Crystal; Space group; Method; V/N [A^3/atom]
bismuth magnesium oxide (Bi2Mg9O9); Cmme; r2SCAN meta-GGA; 12.9